Simulation summary

We ran r²SCAN on LaRhAl11 [C2/m] and found that its g(EF) is 0.37 per eV per atom.
We ran r2SCAN+rVV10 on C3H9AlO9 [R-3, No. 148] and found that its minimum H–O interatomic distance is 0.99 Å, its minimum H–C interatomic distance is 1.10 Å, its minimum C–O interatomic distance is 1.25 Å and its minimum Al–O interatomic distance is 1.88 Å.
When UGd4N5 [I4/m, No. 87] is calculated with r²SCAN, the enthalpy of formation is -1.76 eV/atom.
When PtYCa [Pnma, No. 62] is calculated with r²SCAN, the visible transmittance T_vis at a film thickness of 10 nm is 42 %, the hyperbolic bandwidth is 0.00 eV and the average imaginary part of the interband relative permittivity (800–2500 nm) is 28.
We ran r²SCAN on SrAg2ScF8 [P-1] and found that its average silver spin moment with its induced spin polarisation included is 0.50 μB.
We ran r²SCAN on CaCu2In [Pmma] and found that its plasma frequency ωp is 5.30 eV, its root mean square (RMS) electron velocity on the Fermi surface is 7.28 ×10⁵ m/s, its product of electrical resistivity ρ and carrier mean free path λ is 13.7 ×10⁻¹⁶ Ω m², its lowest plasma frequency ωp is 4.67 eV, its maximum plasma frequency is 6.25 eV and its product of bulk resistivity and mean free path (ρ0λ) along the optimal axis is 9.95 ×10⁻¹⁶ Ω m².
We ran r²SCAN on Sc2Pd3Pt3 [Pmmm] and found that its modulus of elasticity in shear is 76.7 GPa, its Young's modulus is 202 GPa, its ν is 0.32, its density ρ is 13.1 g/cm^3, its bulk modulus of elasticity is 187 GPa and its universal anisotropy index (5G_V/GR + KV/KR − 6) is 0.63.
We ran r²SCAN on Ga4PtBa [Cmcm, No. 63] and found that its calculated band gap is 0.00 eV.